Relaxed structures from a DFT study of the reaction O-H* + TaF5 → O-TaF4* + HF (first ligand exchange) on hydroxylated monoclinic HfO2(-111), with 2.3 terminal OH and 2.3 bridging OH per nm²

They can include metastable forms, forms that only their symmetry keeps from distorting, and reference structures, such as a clean host or a free molecule. Many lattices were held, and may come from another functional. Learned potentials proposed many of the starting structures, and made any amorphous part.

A slab (5 F, 12 H, 36 Hf, 78 O and 1 Ta atoms), relaxed in r2SCAN+rVV10 with the first 45 atoms held:
132
Lattice="11.8704 0 0 -4.9449 11.0328 0 0 0 25" pbc="T T F"
H 5.751 0.775 6.004
H 0.148 4.439 6
H 6.411 8.122 6.001
O 6.536 0.742 6.556
O 0.933 4.409 6.553
O 7.196 8.091 6.554
H 7.313 2.317 6.789
H 1.708 5.995 6.787
H -3.897 9.674 6.787
O 7.827 3.063 7.194
O 2.221 6.74 7.193
O -3.384 10.418 7.194
O 10.59 0.437 7.717
O 4.985 4.115 7.717
O -0.62 7.793 7.717
O 4.18 0.523 7.891
O -1.425 4.201 7.891
O 4.84 7.878 7.891
O 1.743 1.992 8.309
Hf 9.5 2.307 8.263
O 8.008 5.67 8.308
Hf 3.895 5.984 8.263
O 2.403 9.348 8.307
Hf -1.71 9.662 8.263
Hf 6.26 0.164 8.485
O 8.253 0.694 8.528
Hf 3.756 2.563 8.468
Hf 0.655 3.841 8.484
O 2.648 4.372 8.528
Hf -1.849 6.241 8.467
Hf 6.92 7.519 8.484
O -2.957 8.05 8.527
Hf 4.416 9.918 8.467
Hf 0.508 0.409 8.787
Hf 6.774 4.087 8.787
Hf 1.168 7.764 8.787
O 5.817 2.116 9.188
O 0.213 5.793 9.187
O 6.478 9.47 9.187
O -0.556 2.245 9.378
O 5.71 5.923 9.378
O 0.104 9.6 9.378
O 8.502 3.201 9.728
O 2.897 6.879 9.728
O -2.708 10.556 9.728
O 3.701 2.766 10.429
O -1.908 6.457 10.438
O 4.367 10.128 10.431
O 6.603 0.141 10.787
O 1.007 3.829 10.777
O 7.289 7.517 10.801
O 0.208 0.29 10.945
O 6.477 3.986 10.937
O 0.86 7.661 10.943
Hf 5.494 1.98 11.288
Hf -0.121 5.663 11.302
Hf 6.153 9.331 11.284
Hf -0.266 2.282 11.533
Hf 6.001 5.97 11.541
O 4.222 0.414 11.613
O -1.388 4.084 11.578
O 4.882 7.768 11.571
Hf 0.379 9.635 11.589
O 9.634 1.667 11.692
Hf 8.514 3.486 11.75
O 4.032 5.372 11.685
Hf 2.902 7.181 11.749
O -1.6 9.036 11.694
Hf -2.688 10.856 11.749
Hf 8.352 0.113 11.974
Hf 2.757 3.812 11.961
Hf -2.824 7.451 12.019
O 1.781 1.797 12.337
O 2.411 9.162 12.349
O 8.034 5.472 12.365
O 7.232 1.943 12.485
O 1.635 5.638 12.488
O -3.98 9.314 12.547
O 4.551 3.016 12.823
O -1.072 6.637 12.864
O 5.176 10.279 12.85
O -0.257 2.599 13.546
O 6.026 6.323 13.578
O 0.324 9.868 13.634
O 8.808 3.487 13.893
O 3.232 7.205 13.9
O 2.435 3.697 14.04
O -2.352 10.888 13.953
O -3.146 7.364 14.149
O 3.086 11.031 14.07
Hf 1.481 1.725 14.473
Hf 7.746 5.348 14.491
Hf 2.108 9.035 14.484
O 5.596 1.429 14.744
Hf -3.641 9.366 14.709
O 0.193 0.156 14.774
Hf 7.598 1.933 14.798
Hf 4.493 3.267 14.78
O 0.006 5.04 14.763
Hf 1.999 5.615 14.791
Hf 5.123 10.585 14.798
O 6.511 3.785 14.933
Hf -1.088 6.786 14.904
O 0.915 7.429 14.931
Hf -1.26 3.438 15.038
O 6.31 8.802 14.981
Hf 5.007 7.164 15.058
Hf -0.578 10.951 15.162
O 9.672 1.555 15.404
O 4.079 5.282 15.392
O 3.265 1.768 15.518
O 9.505 5.235 15.541
O 3.92 9.008 15.543
O -1.614 8.867 15.565
O 1.167 10.064 16.046
O 0.429 2.682 16.081
O 6.681 6.315 16.099
H 0.949 3.437 16.484
H 1.647 10.739 16.578
O 7.312 1.43 16.734
O 1.738 4.944 16.687
H 7.226 6.719 16.794
O -3.483 9.788 16.759
F -0.877 7.048 17.031
F -1.109 10.708 17.189
H 8.064 1.445 17.333
H 2.494 4.921 17.28
H -4.076 10.213 17.384
Ta -1.805 8.792 17.591
F -3.146 7.436 17.772
F -0.263 8.781 18.64
F -2.627 9.563 19.105

A slab (5 F, 12 H, 36 Hf, 78 O and 1 Ta atoms), relaxed in r2SCAN+rVV10 with the first 45 atoms held:
132
Lattice="11.8704 0 0 -4.9449 11.0328 0 0 0 25" pbc="T T F"
H 5.751 0.775 6.004
H 0.148 4.439 6
H 6.411 8.122 6.001
O 6.536 0.742 6.556
O 0.933 4.409 6.553
O 7.196 8.091 6.554
H 7.313 2.317 6.789
H 1.708 5.995 6.787
H -3.897 9.674 6.787
O 7.827 3.063 7.194
O 2.221 6.74 7.193
O -3.384 10.418 7.194
O 10.59 0.437 7.717
O 4.985 4.115 7.717
O -0.62 7.793 7.717
O 4.18 0.523 7.891
O -1.425 4.201 7.891
O 4.84 7.878 7.891
O 1.743 1.992 8.309
Hf 9.5 2.307 8.263
O 8.008 5.67 8.308
Hf 3.895 5.984 8.263
O 2.403 9.348 8.307
Hf -1.71 9.662 8.263
Hf 6.26 0.164 8.485
O 8.253 0.694 8.528
Hf 3.756 2.563 8.468
Hf 0.655 3.841 8.484
O 2.648 4.372 8.528
Hf -1.849 6.241 8.467
Hf 6.92 7.519 8.484
O -2.957 8.05 8.527
Hf 4.416 9.918 8.467
Hf 0.508 0.409 8.787
Hf 6.774 4.087 8.787
Hf 1.168 7.764 8.787
O 5.817 2.115 9.188
O 0.213 5.793 9.187
O 6.478 9.47 9.187
O -0.555 2.245 9.378
O 5.71 5.923 9.378
O 0.105 9.6 9.378
O 8.502 3.201 9.729
O 2.897 6.879 9.728
O -2.708 10.556 9.728
O 3.71 2.8 10.426
O -1.897 6.483 10.43
O 4.379 10.158 10.434
O 6.616 0.153 10.783
O 1.015 3.83 10.78
O 7.296 7.53 10.801
O 0.212 0.295 10.949
O 6.468 3.987 10.943
O 0.862 7.668 10.948
Hf 5.496 1.984 11.282
Hf -0.117 5.659 11.294
Hf 6.155 9.337 11.284
O 4.212 0.411 11.537
Hf -0.271 2.293 11.538
O -1.395 4.079 11.518
Hf 6.002 5.983 11.548
O 4.874 7.772 11.515
Hf 0.393 9.654 11.581
O 9.642 1.672 11.721
Hf 8.509 3.497 11.745
O 4.045 5.365 11.739
Hf 2.905 7.189 11.743
Hf -2.683 10.859 11.748
O -1.574 9.036 11.759
Hf 8.355 0.124 11.993
Hf 2.753 3.811 11.975
Hf -2.823 7.45 12.014
O 1.775 1.805 12.333
O 8.029 5.487 12.346
O 2.43 9.177 12.331
O 7.231 1.948 12.489
O 1.639 5.642 12.486
O -3.975 9.321 12.564
O 4.483 2.898 12.841
O -1.121 6.531 12.857
O 5.18 10.256 12.866
O -0.218 2.696 13.557
O 6.053 6.451 13.564
O 0.433 10.088 13.605
O 8.879 3.505 13.862
O 3.274 7.242 13.882
O -2.324 10.922 13.941
O 8.051 0.037 14.105
O 2.43 3.737 14.08
O -3.136 7.385 14.144
Hf 1.511 1.744 14.448
Hf 7.758 5.383 14.471
Hf 2.147 9.065 14.456
O 6.47 3.853 14.569
O 0.854 7.497 14.572
Hf -3.61 9.375 14.72
O 0.24 0.157 14.77
Hf 7.655 2.033 14.79
Hf 4.501 3.298 14.777
Hf 2.022 5.718 14.766
Hf 5.157 10.584 14.812
Hf -1.088 6.806 14.884
O 5.681 1.506 15.027
O 0.084 5.054 14.963
Hf -1.26 3.463 15.067
Hf 5.023 7.181 15.084
O 6.36 8.809 15.088
Hf -0.545 11.005 15.146
O 9.723 1.522 15.396
O 4.074 5.266 15.382
O 3.269 1.772 15.506
O -2.345 5.253 15.498
O -1.554 8.91 15.471
O 3.942 9.02 15.534
O 0.412 2.606 16.118
O 6.662 6.251 16.098
O 1.134 9.975 16.055
O 7.73 2.774 16.644
O 1.972 6.431 16.69
H 7.243 6.688 16.742
H 0.281 1.943 16.805
F -3.408 9.807 16.768
O -0.615 7.096 17.015
H 1.195 9.748 16.992
H 0.367 6.986 17.147
F -1.141 10.729 17.165
H 8.295 2.389 17.319
F -3.011 7.429 17.299
H 2.533 6.028 17.36
Ta -1.625 8.765 17.494
F 0.018 8.987 18.441
F -2.46 9.148 19.123

A slab (12 H, 36 Hf and 78 O atoms), relaxed in r2SCAN+rVV10 with the first 45 atoms held:
126
Lattice="11.8704 0 0 -4.9449 11.0328 0 0 0 25" pbc="T T F"
H 5.751 0.775 6.004
H 0.148 4.439 6
H 6.411 8.122 6.001
O 6.536 0.742 6.556
O 0.933 4.409 6.553
O 7.196 8.091 6.554
H 7.313 2.317 6.789
H 1.708 5.995 6.787
H -3.897 9.674 6.787
O 7.827 3.063 7.194
O 2.221 6.74 7.193
O -3.384 10.418 7.194
O 10.59 0.437 7.717
O 4.985 4.115 7.717
O -0.62 7.793 7.717
O 4.18 0.523 7.891
O -1.425 4.201 7.891
O 4.84 7.878 7.891
O 1.743 1.992 8.309
Hf 9.5 2.307 8.263
O 8.008 5.67 8.308
Hf 3.895 5.984 8.263
O 2.403 9.348 8.307
Hf -1.71 9.662 8.263
Hf 6.26 0.164 8.485
O 8.253 0.694 8.528
Hf 3.756 2.563 8.468
Hf 0.655 3.841 8.484
O 2.648 4.372 8.528
Hf -1.849 6.241 8.467
Hf 6.92 7.519 8.484
O -2.957 8.05 8.527
Hf 4.416 9.918 8.467
Hf 0.508 0.409 8.787
Hf 6.774 4.087 8.787
Hf 1.168 7.764 8.787
O 5.817 2.116 9.188
O 0.213 5.793 9.187
O 6.478 9.47 9.187
O -0.556 2.245 9.378
O 5.71 5.923 9.378
O 0.104 9.6 9.378
O 8.502 3.201 9.728
O 2.897 6.879 9.728
O -2.708 10.556 9.728
O 3.696 2.761 10.436
O -1.905 6.435 10.433
O 4.36 10.123 10.437
O 6.609 0.148 10.786
O 1.004 3.826 10.783
O 7.272 7.518 10.784
O 0.207 0.295 10.938
O 6.468 3.973 10.938
O 0.866 7.652 10.938
Hf 5.492 1.981 11.294
Hf -0.109 5.652 11.292
Hf 6.143 9.337 11.293
Hf -0.274 2.277 11.544
Hf 5.999 5.956 11.54
Hf 0.389 9.629 11.547
O 4.226 0.411 11.619
O -1.379 4.09 11.628
O 4.883 7.771 11.609
O 9.619 1.685 11.675
O 4.019 5.36 11.675
O -1.596 9.038 11.673
Hf -2.693 10.86 11.743
Hf 8.506 3.504 11.764
Hf 2.908 7.173 11.759
Hf 8.357 0.12 11.988
Hf 2.754 3.794 11.985
Hf -2.85 7.455 11.976
O 8.026 5.481 12.348
O 1.762 1.798 12.352
O 2.424 9.154 12.356
O 7.234 1.949 12.506
O 1.633 5.624 12.502
O -3.975 9.31 12.527
O 4.543 3.006 12.842
O -1.051 6.69 12.834
O 5.212 10.372 12.846
O -0.292 2.509 13.579
O 5.973 6.218 13.56
O 0.36 9.858 13.584
O 8.789 3.525 13.928
O 3.181 7.207 13.926
O -2.413 10.889 13.905
O 2.412 3.649 14.081
O -3.171 7.337 14.067
O 3.079 11.007 14.083
Hf 1.459 1.69 14.515
Hf 2.13 9.03 14.515
Hf 7.685 5.392 14.562
O 5.581 1.381 14.725
O -0.023 5.067 14.709
O 6.256 8.77 14.733
Hf -3.626 9.296 14.708
Hf 7.581 1.928 14.795
Hf 4.481 3.205 14.808
Hf 1.98 5.608 14.791
Hf -1.117 6.88 14.798
Hf 5.141 10.567 14.815
O 0.256 0.08 15.048
Hf -1.277 3.473 15.027
O 6.49 3.755 15.003
O 0.886 7.448 15.019
Hf -0.605 10.82 15.039
Hf 5.039 7.124 15.065
O 9.652 1.567 15.406
O 4.035 5.233 15.391
O -1.616 8.939 15.435
O 3.254 1.655 15.575
O -2.341 5.352 15.578
O 3.925 9.023 15.58
O 6.682 6.421 16.041
O 0.407 2.725 16.09
O 1.065 10.068 16.096
H 0.92 3.487 16.484
H 7.37 7.499 16.51
H 1.583 10.825 16.493
O 7.285 1.32 16.72
O 1.67 5.012 16.718
O 7.914 8.444 16.693
H -3.144 8.255 17.174
H 8.072 1.277 17.271
H 2.454 4.964 17.273

A slab (4 F, 11 H, 36 Hf, 78 O and 1 Ta atoms), relaxed in r2SCAN+rVV10 with the first 45 atoms held:
130
Lattice="11.8704 0 0 -4.9449 11.0328 0 0 0 25" pbc="T T F"
H 5.751 0.775 6.004
H 0.148 4.439 6
H 6.411 8.122 6.001
O 6.536 0.742 6.556
O 0.933 4.409 6.553
O 7.196 8.091 6.554
H 7.313 2.317 6.789
H 1.708 5.995 6.787
H -3.897 9.674 6.787
O 7.827 3.063 7.194
O 2.221 6.74 7.193
O -3.384 10.418 7.194
O 10.59 0.437 7.717
O 4.985 4.115 7.717
O -0.62 7.793 7.717
O 4.18 0.523 7.891
O -1.425 4.201 7.891
O 4.84 7.878 7.891
O 1.743 1.992 8.309
Hf 9.5 2.307 8.263
O 8.008 5.67 8.308
Hf 3.895 5.984 8.263
O 2.403 9.348 8.307
Hf -1.71 9.662 8.263
Hf 6.26 0.164 8.485
O 8.253 0.694 8.528
Hf 3.756 2.563 8.468
Hf 0.655 3.841 8.484
O 2.648 4.372 8.528
Hf -1.849 6.241 8.467
Hf 6.92 7.519 8.484
O -2.957 8.05 8.527
Hf 4.416 9.918 8.467
Hf 0.508 0.409 8.787
Hf 6.774 4.087 8.787
Hf 1.168 7.764 8.787
O 5.817 2.115 9.188
O 0.213 5.793 9.187
O 6.478 9.47 9.187
O -0.555 2.245 9.378
O 5.71 5.923 9.378
O 0.105 9.6 9.378
O 8.502 3.201 9.729
O 2.897 6.879 9.728
O -2.708 10.556 9.728
O 3.7 2.763 10.431
O -1.906 6.455 10.438
O 4.361 10.123 10.432
O 6.604 0.143 10.787
O 1.008 3.828 10.778
O 7.283 7.512 10.799
O 0.208 0.294 10.941
O 6.475 3.981 10.937
O 0.862 7.659 10.943
Hf 5.495 1.98 11.289
Hf -0.117 5.66 11.297
Hf 6.149 9.334 11.286
Hf -0.266 2.28 11.535
Hf 6 5.965 11.544
O 4.225 0.413 11.618
O -1.386 4.085 11.584
O 4.885 7.768 11.592
Hf 0.382 9.635 11.588
O 9.63 1.672 11.683
Hf 8.514 3.488 11.749
O 4.027 5.369 11.677
Hf 2.903 7.179 11.749
O -1.595 9.036 11.696
Hf -2.687 10.857 11.748
Hf 8.353 0.115 11.976
Hf 2.758 3.808 11.964
Hf -2.832 7.454 12.011
O 1.779 1.796 12.342
O 8.034 5.47 12.357
O 2.414 9.159 12.353
O 7.233 1.944 12.493
O 1.635 5.636 12.491
O -3.976 9.316 12.523
O 4.555 3.016 12.827
O 5.181 10.313 12.842
O -1.068 6.642 12.859
O -0.263 2.584 13.551
O 6.008 6.264 13.583
O 0.334 9.872 13.632
O 8.807 3.499 13.897
O 3.228 7.203 13.905
O 2.435 3.688 14.046
O -2.367 10.89 13.957
O -3.169 7.345 14.127
O 3.085 11.024 14.074
Hf 1.479 1.719 14.483
Hf 7.747 5.348 14.49
Hf 2.111 9.036 14.492
Hf -3.669 9.359 14.703
O 0.197 0.147 14.814
O 5.596 1.418 14.75
Hf 7.597 1.932 14.798
Hf 4.496 3.258 14.786
O 0.011 5.035 14.755
Hf 2.005 5.608 14.793
O 6.271 8.777 14.835
Hf 5.122 10.579 14.8
Hf -1.075 6.782 14.872
O 0.918 7.426 14.941
Hf -1.261 3.437 15.041
O 6.515 3.775 14.959
Hf 5.003 7.159 15.05
Hf -0.581 10.933 15.156
O 9.665 1.561 15.401
O 4.07 5.269 15.399
O 3.267 1.756 15.528
O -1.614 8.85 15.461
O -2.354 5.254 15.551
O 3.92 9.007 15.558
O 0.428 2.69 16.082
O 6.684 6.336 16.091
O 1.158 10.061 16.065
H 0.944 3.443 16.489
H 1.653 10.77 16.545
O 7.316 1.383 16.729
O 1.726 4.966 16.699
H 7.196 6.678 16.842
O -3.673 9.483 16.785
F -0.896 7.198 17.082
F -1.201 10.604 17.164
H 8.081 1.386 17.312
H 2.489 4.935 17.282
Ta -2.127 8.754 17.425
F -3.214 7.273 17.955
F -1.721 9.213 19.189

A slab (4 F, 11 H, 36 Hf, 78 O and 1 Ta atoms), relaxed in r2SCAN+rVV10 with the first 45 atoms held:
130
Lattice="11.8704 0 0 -4.9449 11.0328 0 0 0 25" pbc="T T F"
H 5.751 0.775 6.004
H 0.148 4.439 6
H 6.411 8.122 6.001
O 6.536 0.742 6.556
O 0.933 4.409 6.553
O 7.196 8.091 6.554
H 7.313 2.317 6.789
H 1.708 5.995 6.787
H -3.897 9.674 6.787
O 7.827 3.063 7.194
O 2.221 6.74 7.193
O -3.384 10.418 7.194
O 10.59 0.437 7.717
O 4.985 4.115 7.717
O -0.62 7.793 7.717
O 4.18 0.523 7.891
O -1.425 4.201 7.891
O 4.84 7.878 7.891
O 1.743 1.992 8.309
Hf 9.5 2.307 8.263
O 8.008 5.67 8.308
Hf 3.895 5.984 8.263
O 2.403 9.348 8.307
Hf -1.71 9.662 8.263
Hf 6.26 0.164 8.485
O 8.253 0.694 8.528
Hf 3.756 2.563 8.468
Hf 0.655 3.841 8.484
O 2.648 4.372 8.528
Hf -1.849 6.241 8.467
Hf 6.92 7.519 8.484
O -2.957 8.05 8.527
Hf 4.416 9.918 8.467
Hf 0.508 0.409 8.787
Hf 6.774 4.087 8.787
Hf 1.168 7.764 8.787
O 5.817 2.115 9.188
O 0.213 5.793 9.187
O 6.478 9.47 9.187
O -0.555 2.245 9.378
O 5.71 5.923 9.378
O 0.105 9.6 9.378
O 8.502 3.201 9.729
O 2.897 6.879 9.728
O -2.708 10.556 9.728
O 3.7 2.772 10.432
O -1.906 6.453 10.435
O 4.364 10.128 10.431
O 6.605 0.147 10.786
O 1.011 3.824 10.78
O 7.283 7.513 10.798
O 0.211 0.295 10.942
O 6.473 3.982 10.938
O 0.861 7.66 10.943
Hf 5.493 1.983 11.289
Hf -0.112 5.656 11.292
Hf 6.149 9.334 11.287
Hf -0.265 2.28 11.537
Hf 5.998 5.966 11.546
O 4.222 0.413 11.608
O -1.383 4.082 11.581
O 4.883 7.769 11.583
Hf 0.384 9.638 11.585
O 9.633 1.673 11.686
Hf 8.514 3.488 11.747
O 4.028 5.369 11.688
Hf 2.901 7.179 11.75
O -1.592 9.032 11.701
Hf -2.685 10.853 11.747
Hf 8.354 0.118 11.975
Hf 2.756 3.811 11.978
Hf -2.835 7.452 12.006
O 1.784 1.794 12.346
O 2.417 9.164 12.346
O 8.034 5.468 12.354
O 7.233 1.947 12.493
O 1.635 5.636 12.486
O -3.976 9.316 12.524
O 4.545 3.007 12.833
O 5.184 10.312 12.844
O -1.075 6.621 12.851
O -0.254 2.588 13.558
O 6.022 6.291 13.581
O 0.343 9.896 13.625
O 8.819 3.5 13.894
O 3.235 7.219 13.907
O -2.361 10.884 13.958
O 2.42 3.688 14.072
O -3.163 7.348 14.121
O 3.093 11.03 14.073
Hf 1.494 1.71 14.475
Hf 7.748 5.351 14.487
Hf 2.118 9.045 14.484
Hf -3.667 9.355 14.707
O 0.204 0.146 14.82
O 5.606 1.416 14.762
Hf 7.604 1.933 14.801
Hf 4.5 3.256 14.792
O 0.022 5.037 14.802
Hf 2.027 5.633 14.81
O 6.277 8.78 14.845
Hf 5.127 10.58 14.802
O 6.525 3.773 14.947
Hf -1.072 6.784 14.851
O 0.903 7.444 14.87
Hf -1.262 3.443 15.036
Hf 5.006 7.158 15.059
Hf -0.571 10.935 15.157
O 4.096 5.248 15.331
O 9.676 1.567 15.406
O 3.269 1.746 15.532
O -2.354 5.257 15.548
O -1.605 8.838 15.461
O 3.926 9.015 15.556
O 0.435 2.674 16.102
O 6.689 6.332 16.089
O 1.162 10.053 16.066
H 1.659 10.759 16.549
H 0.967 3.341 16.572
O 7.329 1.378 16.73
O 1.866 5.407 16.782
O -3.658 9.467 16.796
H 7.196 6.657 16.85
F -0.829 7.191 17.077
F -1.191 10.593 17.167
H 8.094 1.38 17.312
H 1.104 5.744 17.265
Ta -2.105 8.741 17.418
F -3.164 7.234 17.926
F -1.691 9.179 19.187

A slab (4 F, 11 H, 36 Hf, 78 O and 1 Ta atoms), relaxed in r2SCAN+rVV10 with the first 45 atoms held:
130
Lattice="11.8704 0 0 -4.9449 11.0328 0 0 0 25" pbc="T T F"
H 5.751 0.775 6.004
H 0.148 4.439 6
H 6.411 8.122 6.001
O 6.536 0.742 6.556
O 0.933 4.409 6.553
O 7.196 8.091 6.554
H 7.313 2.317 6.789
H 1.708 5.995 6.787
H -3.897 9.674 6.787
O 7.827 3.063 7.194
O 2.221 6.74 7.193
O -3.384 10.418 7.194
O 10.59 0.437 7.717
O 4.985 4.115 7.717
O -0.62 7.793 7.717
O 4.18 0.523 7.891
O -1.425 4.201 7.891
O 4.84 7.878 7.891
O 1.743 1.992 8.309
Hf 9.5 2.307 8.263
O 8.008 5.67 8.308
Hf 3.895 5.984 8.263
O 2.403 9.348 8.307
Hf -1.71 9.662 8.263
Hf 6.26 0.164 8.485
O 8.253 0.694 8.528
Hf 3.756 2.563 8.468
Hf 0.655 3.841 8.484
O 2.648 4.372 8.528
Hf -1.849 6.241 8.467
Hf 6.92 7.519 8.484
O -2.957 8.05 8.527
Hf 4.416 9.918 8.467
Hf 0.508 0.409 8.787
Hf 6.774 4.087 8.787
Hf 1.168 7.764 8.787
O 5.817 2.115 9.188
O 0.213 5.793 9.187
O 6.478 9.47 9.187
O -0.555 2.245 9.378
O 5.71 5.923 9.378
O 0.105 9.6 9.378
O 8.502 3.201 9.729
O 2.897 6.879 9.728
O -2.708 10.556 9.728
O 3.708 2.782 10.431
O -1.907 6.456 10.432
O 4.371 10.137 10.443
O 6.627 0.15 10.795
O 1.007 3.826 10.77
O 7.272 7.522 10.795
O 0.209 0.293 10.947
O 6.473 3.985 10.941
O 0.861 7.656 10.937
Hf 5.501 1.982 11.291
Hf -0.116 5.653 11.286
Hf 6.138 9.344 11.316
Hf -0.265 2.281 11.54
Hf 0.392 9.644 11.533
O 4.217 0.42 11.568
O -1.385 4.089 11.59
Hf 5.994 5.975 11.563
O 4.873 7.764 11.585
O 9.637 1.672 11.705
Hf 8.511 3.492 11.745
O 4.03 5.361 11.701
O -1.593 9.046 11.684
Hf -2.697 10.86 11.745
Hf 2.902 7.165 11.752
Hf 8.382 0.104 12.016
Hf 2.755 3.797 11.974
Hf -2.85 7.477 11.981
O 1.773 1.808 12.336
O 8.031 5.484 12.336
O 2.426 9.143 12.35
O 7.241 1.958 12.5
O 1.621 5.615 12.483
O -3.979 9.303 12.552
O 4.547 2.999 12.84
O -1.072 6.674 12.839
O 5.209 10.264 12.915
O 0.387 9.961 13.548
O -0.261 2.586 13.558
O 6.029 6.338 13.609
O 8.805 3.548 13.898
O 3.176 7.142 13.909
O -2.365 10.917 13.898
O 8.027 0.025 14.091
O 2.439 3.668 14.074
O -3.184 7.351 14.101
Hf 1.469 1.705 14.486
Hf 7.763 5.371 14.466
Hf 2.098 9.042 14.47
O 5.6 1.422 14.746
O -0.007 5.078 14.718
O 0.248 0.1 14.813
Hf 7.59 1.957 14.792
Hf 4.49 3.214 14.803
Hf 1.966 5.596 14.8
Hf -1.109 6.889 14.802
Hf -3.523 9.332 14.751
Hf 5.129 10.647 14.932
Hf -1.256 3.49 15.029
O 6.508 3.801 14.986
O 0.893 7.451 14.98
Hf -0.578 10.86 15.046
Hf 4.909 7.111 15.111
O 6.357 8.718 15.279
O -1.516 8.926 15.295
O 9.66 1.623 15.382
O 4.064 5.235 15.423
O 3.897 9.008 15.359
O 3.265 1.674 15.564
O -2.329 5.331 15.556
O 0.417 2.709 16.076
O 6.802 6.353 16.095
O 1.089 10.079 16.075
H 0.933 3.44 16.51
H 1.613 10.824 16.483
O 7.326 1.334 16.71
O 1.686 5.017 16.721
O -3.619 9.313 16.836
H 6.743 5.828 16.903
F 5.524 10.348 16.999
F 4.923 7.568 17.223
H 8.098 1.272 17.281
H 2.436 5.032 17.323
Ta 6.663 8.665 17.424
F 7.299 7.219 18.455
F 6.458 9.536 19.058

A slab (4 F, 11 H, 36 Hf, 78 O and 1 Ta atoms), relaxed in r2SCAN+rVV10 with the first 45 atoms held:
130
Lattice="11.8704 0 0 -4.9449 11.0328 0 0 0 25" pbc="T T F"
H 5.751 0.775 6.004
H 0.148 4.439 6
H 6.411 8.122 6.001
O 6.536 0.742 6.556
O 0.933 4.409 6.553
O 7.196 8.091 6.554
H 7.313 2.317 6.789
H 1.708 5.995 6.787
H -3.897 9.674 6.787
O 7.827 3.063 7.194
O 2.221 6.74 7.193
O -3.384 10.418 7.194
O 10.59 0.437 7.717
O 4.985 4.115 7.717
O -0.62 7.793 7.717
O 4.18 0.523 7.891
O -1.425 4.201 7.891
O 4.84 7.878 7.891
O 1.743 1.992 8.309
Hf 9.5 2.307 8.263
O 8.008 5.67 8.308
Hf 3.895 5.984 8.263
O 2.403 9.348 8.307
Hf -1.71 9.662 8.263
Hf 6.26 0.164 8.485
O 8.253 0.694 8.528
Hf 3.756 2.563 8.468
Hf 0.655 3.841 8.484
O 2.648 4.372 8.528
Hf -1.849 6.241 8.467
Hf 6.92 7.519 8.484
O -2.957 8.05 8.527
Hf 4.416 9.918 8.467
Hf 0.508 0.409 8.787
Hf 6.774 4.087 8.787
Hf 1.168 7.764 8.787
O 5.817 2.116 9.188
O 0.213 5.793 9.187
O 6.478 9.47 9.187
O -0.556 2.245 9.378
O 5.71 5.923 9.378
O 0.104 9.6 9.378
O 8.502 3.201 9.728
O 2.897 6.879 9.728
O -2.708 10.556 9.728
O 3.696 2.773 10.437
O -1.898 6.458 10.433
O 4.356 10.119 10.431
O 6.614 0.138 10.787
O 1.016 3.832 10.79
O 7.266 7.5 10.778
O 0.206 0.306 10.939
O 6.476 3.984 10.942
O 0.873 7.649 10.941
Hf 5.486 1.978 11.298
Hf -0.11 5.658 11.292
Hf 6.152 9.332 11.287
Hf -0.264 2.289 11.534
Hf 0.392 9.628 11.542
O 4.225 0.405 11.605
O -1.386 4.096 11.596
Hf 6 5.963 11.569
O 4.882 7.766 11.629
O 9.628 1.685 11.689
Hf 8.506 3.495 11.742
O 4.027 5.357 11.685
O -1.582 9.035 11.667
Hf -2.702 10.844 11.749
Hf 2.913 7.157 11.757
Hf 8.357 0.123 11.976
Hf 2.774 3.792 12.003
Hf -2.856 7.485 11.981
O 8.053 5.486 12.332
O 1.771 1.802 12.361
O 2.442 9.126 12.375
O 7.233 1.961 12.495
O 1.64 5.625 12.518
O -3.98 9.297 12.474
O 4.553 2.982 12.845
O -1.065 6.679 12.839
O 5.187 10.334 12.834
O -0.274 2.607 13.554
O 6.011 6.246 13.599
O 0.383 9.875 13.569
O 8.751 3.537 13.925
O -2.399 10.839 13.889
O 3.238 7.142 13.998
O 8.024 0.019 14.06
O 2.474 3.671 14.132
O -3.186 7.354 14.107
Hf 1.445 1.677 14.48
Hf 7.771 5.393 14.461
Hf 2.124 9.042 14.506
O 5.602 1.348 14.706
O 0.025 5.076 14.743
O 0.201 0.147 14.81
Hf 7.587 1.926 14.821
Hf 1.965 5.603 14.844
Hf -1.101 6.893 14.798
O 6.295 8.805 14.836
Hf -3.585 9.337 14.837
Hf 5.14 10.632 14.784
Hf 4.448 3.05 14.856
Hf -1.266 3.486 15.031
O 0.917 7.443 14.989
Hf 5.031 7.303 15.088
Hf -0.61 10.768 15.051
O 6.5 3.811 15.177
O 9.662 1.607 15.381
O -1.508 8.871 15.372
O 3.22 1.541 15.53
O 4.266 5.114 15.512
O -2.306 5.335 15.534
O 3.918 9.108 15.506
O 0.405 2.709 16.081
O 6.73 6.262 16.071
O 1.084 10.047 16.088
H 0.931 3.411 16.534
H 1.603 10.798 16.501
O 7.307 1.25 16.698
O 1.767 5.053 16.755
O -3.679 9.628 16.784
F 4.825 3.158 17.011
Ta 5.635 4.991 17.004
F 4.657 6.918 17.098
H 7.986 1.335 17.373
H -3.043 9.274 17.409
H 2.398 5.131 17.476
F 7.2 4.233 17.732
F 4.937 5.139 18.732
